| Formula | Space group | Case | Functional | Remark | Result |
|---|---|---|---|---|---|
| monoclinic BaI$_{2}$O$_{6}$ | C2/c | $\mathrm{La_{Ba}}$, 1 in every 4 substituted | r²SCAN | - | cell length a 12.27 Å; lattice constant b 8.169 Å; lattice constant c 8.171 Å; average distance from the dopant site to its 10 nearest neighbors 2.717 Å; change in cell volume per atom -2.622 % |
| GaY$_{3}$Zn$_{2}$ | - | (110) slab, approximately 8 Å thick | r²SCAN | - | computed E$_{g}$ 0.0 eV |
| rhombohedral H$_{2}$HfTe | R3m | - | LDA | - | computed gap between the highest occupied and lowest unoccupied levels 0.152 eV |
| monoclinic AgAu$_{2}$Pd$_{3}$Sn$_{6}$ | C2/m | (100) facet, thickness t = 6.6 Å | HSE | - | electron work function 4.5 eV |
| orthorhombic IScTe | Pmmn | two-dimensional crystal, 3-layer | r²SCAN+D3(BJ) | - | energy of cleavage 0.3 J m⁻² |
| Ag2ZnF5 | Cmcm | (010) surface, 10.8 Å film | HSE | - | N(E) within ~0.2 eV of E$_{F}$ 0.302 states/eV per atom |
| TaGeTe4 | - | Si substituting for Ge in a sheet, 1 in 6 | GGA-PBEsol | - | N(E) within ~0.4 eV of E$_{F}$ 0.359 states/eV per atom |
| monoclinic CuO$_{4}$Ru | P2$_{1}$/c | (001) facet, thickness t = 10.3 Å | HSE | - | computed E$_{g}$ 0.0 eV |
| monoclinic C$_{3}$Si$_{2}$Ti | Cm | neutral $\mathrm{C_{i}}$, 48-atom supercell, referenced to the pure elements | SCAN | doubtful: it includes the strain energy of another functional's geometry | E$_{form}$ 2.0 eV |
| tetragonal Na$_{2}$PS$_{4}$Tl | I$\bar{4}$2m | - | r²SCAN+rVV10 | - | average electron effective mass 1.60 m_e |
| monoclinic AsPSb$_{2}$Sc$_{4}$ | P2/m | neutral $\mathrm{As_{i}}$, 32-atom supercell, referenced to the pure elements | SevenNet-l3i5 (machine-learned potential) | - | E$_{form}$ 0.9 eV |
| orthorhombic Ge$_{13}$Sn | Imm2 | neutral $\mathrm{Sn_{Ge}}$ (site 6 of 7), 28-atom supercell, Ge-rich conditions | GGA-PBEsol | - | E$_{form}$ 0.0 eV |
| cubic Ir$_{2}$ZnZr | Fm$\bar{3}$m | - | LDA | - | N(E) within ~0.4 eV of E$_{F}$ 0.232 states/eV per atom |
| tetragonal Ca$_{2}$PtSrY | P4/mmm | neutral $\mathrm{V_{Sr}}$, 30-atom supercell | r²SCAN | - | N(E) within ~0.4 eV of E$_{F}$ 0.757 states/eV per atom |
| monoclinic Au$_{3}$In$_{2}$Pd | C2/m | - | OFR2 | doubtful: it includes the strain energy of another functional's geometry | enthalpy of formation -0.2 eV per atom |
| tetragonal CuNi$_{2}$Ti$_{5}$ | I4/mmm | - | MACE-MPA-0 (machine-learned potential) | doubtful: the cell and its end members may not have kept one structure | alloy formation enthalpy from the Im$\bar{3}$m parent compounds Ti$_{5}$Ni$_{3}$ and Ti$_{5}$Cu$_{3}$ -2.804 meV atom⁻¹ |